Q: What does GGA-PBEsol give for intermetallic LiZrNiIn (P4/nmm)?
A: The density of states within about 0.4 eV of the Fermi level is 0.574 states/eV per atom and the energy relative to the F-43m order is 210.9 meV/atom.